Compound, Method, Remark, Thermochemical threshold energy at 0 K [eV]
process GaCl(g) + e⁻ → Ga⁺(g) + Cl(g) + 2e⁻, ωB97M-V//ωB97X-D3(BJ), not checked against measurements, 10.67
gas-phase dissociative ionization e⁻ + Mo(NtBu)2Me → Mo(NtBu)2 + CH3⁺ + 2 e⁻, r2SCAN-D4//ωB97X-D3(BJ), not checked against measurements; a ground state's spin is unsure, 12.96